First-principles data

Q: What does r2SCAN+U give for CaCoSi2O6 (C2/c)?
A: The C46 is 1.9 GPa.

Q: What does r2SCAN meta-GGA give for ordered Hf$_{0.5}$Zr$_{0.5}$In (P4/mmm)?
A: The density of states at the Fermi level is 0.56 per eV per atom.

Q: What does r2SCAN meta-GGA give for CuInS2 (P3m1)?
A: The band center ε_3p − E$_F$ of occupied S states is -4.73 eV.

Q: What does r2SCAN meta-GGA give for Fe$_2$Rh$_5$Pd (I4/mmm)?
A: The mean atomic volume is 13.6 A^3/atom.

Task: estimate the r2SCAN+U result for SrCrF$_5$ (C2/c).
Answer: Cr–F nearest-neighbor distance 1.87 Å and Sr–F nearest-neighbor distance 2.37 Å

Task: estimate the r2SCAN meta-GGA result for ScZrZn$_6$ (P-6m2).
Answer: Sc 3d contribution to N(E$_F$) in states per eV per Sc atom 0.84, Zr 4d contribution to N(E$_F$) in states per eV per Zr atom 0.92 and Zn 3d contribution to N(E$_F$) in states per eV per Zn atom 0.011

Q: What does r2SCAN meta-GGA give for Mg6PdPt (R-3m)?
A: The R(450 nm) is 67 %, the R(550 nm) is 50 %, the R(633 nm) is 45 % and the R(650 nm) is 50 %.

Task: estimate the r2SCAN meta-GGA result for Li$_8$InO$_6$ (R-3).
Answer: μ_O 0.15 Bohr magnetons